{"compound": "ordered Hf0.5Zr0.5O2", "space_group": "Pc", "system": "N–Ta complex (N_{O}–Ta_{Hf}), polar orthorhombic phase, Hf and Zr in alternate (001) planes, charge +1, spin 1/2, on the O site with 2 Hf and 1 Zr at a mean 2.11 Å, about C1 symmetry, nucleus: Ta with 1 N at 2.00 Å and 6 O at 2.01 to 2.17 Å, part of the defect, 2.0 Å from the atom with the most spin", "method": "r2SCAN on HSE06 geometries", "remark": "this charge is never the stable one", "atomic spin population (Voronoi partitioning) [electrons]": -0.014}
{"compound": "hafnon (hafnium(IV) silicate)", "system": "B–B complex (B_{Si}–B_{Si}), charge -1, spin 1/2, about C1 symmetry, nucleus: Hf with 8 O at 2.08 to 2.37 Å, 2.32 Å from the atom with the most spin", "method": "DD-PBE0 on HSE06 geometries", "remark": "this charge is never the stable one", "atomic spin population (Voronoi partitioning) [electrons]": -0.011}